Calculated properties

Experimentally, undoped Y2O3 (cubic, Ia-3) has a band gap of 5.6 eV. Calculations on the Si_{O} defect in bixbyite yttrium oxide (1 in 24) with r2SCAN+D3(BJ)-ATM yield a calculated widest gap near the Fermi level of 2.076 eV and a calculated gap between filled and empty levels of 1.744 eV.